Computed values

PBE run on WN (I4/mmm), +2.4% biaxial strain in the (001) plane, other dimensions held (remark: doubtful) finished: energy relative to the unstrained cell = 31.89 meV/atom
GW (G0W0 from PBE) run on wurtzite GaN (P63mc) finished: calculated band gap = 2.92 eV; vs lab value: band gap = 3.4 eV (2H)
CHGNet 0.3.0 (machine-learned potential) run on HfZrTiSiO8 (I-4m2), +1.6% biaxial strain in the (001) plane, other dimensions held finished: energy relative to the unstrained cell = 7.480 meV/atom, mean in-plane stress, positive in tension = 5.909 GPa
LDA run on In4PSb3 (Pmm2) finished: elastic Debye temperature = 219.2 K
PBE run on Co4GeSi3 (R3) finished: volume = 11.3 Å³/atom
revTPSS run on ZrNbO4 (R-3m), -2.25% uniaxial strain along [11-20] finished: density of states within about 0.2 eV of the Fermi level = 0.910 states/eV per atom
PET-MAD-S 1.6 (machine-learned potential) run on InGaAlSb3 (Imm2), -0.5% uniaxial strain along [001] (remark: without LO-TO splitting) finished: top optical phonon = 317 cm-1
r2SCAN run on SrNiAlO4 (C2) finished: largest spin moment on one atom = 1.810 μB
rev-vdW-DF2 run on ScAlN2 (R-3m), +0.5% biaxial strain in the (10-10) plane finished: hole mass (harmonic mean over directions) = 0.482 m_e, energy relative to the unstrained cell = 0.731 meV/atom, mean in-plane stress, positive in tension = 2.387 GPa
PBE run on B2 CoFe (Pm-3m) finished: energy of formation = -0.07 eV/atom
PBE run on Sn2PbSeTe2 (P3m1) finished: elastic constant C11 = 71.25 GPa, elastic constant C12 = 19.14 GPa, elastic constant C13 = 20.07 GPa, elastic constant C33 = 32.56 GPa, elastic constant C44 = -98.10 GPa
HSE06 run on MnF2 (manganese(II) fluoride), two-dimensional (2D) nanosheet finished: largest spin moment on one atom = 4.655 μB